Calculated properties

r²SCAN predicts that Ti2Mn3Ga (P63/mmc) has an incompressibility of 81 GPa.
r²SCAN gives ZnAl2Se4 (P-3m1) an incompressibility of 50 GPa. In experiments on ZnAl2Se4 (defect chalcopyrite, I-4), the bulk modulus is 43.7 GPa (second-order Birch-Murnaghan fit, high-pressure X-ray diffraction).